| Compound | Space group | Method | Remark | Energy of mixing from BN and AlN in the P-6m2 structure [meV/atom] |
|---|---|---|---|---|
| orthorhombic AlBN2 | Amm2, No. 38 | rVV10 | doubtful: the cell and its end members may not have kept one structure | 200.8 |
| orthorhombic AlB2N3 | Amm2, No. 38 | rev-vdW-DF2 | doubtful: the cell and its end members may not have kept one structure | 132.4 |